First-principles data

Task: estimate the RPBE//r2SCAN+rVV10 result for the reaction In(dmae)3* → In vacancy + In(dmae)3(g) (dmae = 2-dimethylaminoethoxide) at a top In atom (originally bonded to 6 F) on InF3(01-12) (1.17 nm² cell) (remark: not checked against measurements; crowded by its periodic images).
Answer: ΔE_des of the etch product 1.60 eV

Task: estimate the rev-vdW-DF2//r2SCAN+rVV10 result for the reaction Zn(tfac)* + Cl* → Zn vacancy + ZnCl(tfac)(g) (tfac = trifluoroacetylacetonate) at a top Zn atom (originally bonded to 4 Cl) on (100) facet of δ-ZnCl2 (1.82 nm² slab cell) (remark: not checked against measurements).
Answer: ΔE_des of the etch product 1.94 eV